## TiPt12Zn3 (P4/mmm)
r2SCAN results
volume: 15 A^3/atom